With r²SCAN, we obtain for Rh2CoPtAl4 in R-3m (biaxial ε∥ = +1%, (0001) plane) (remark: doubtful) a V/N of 13.4 Å3/atom.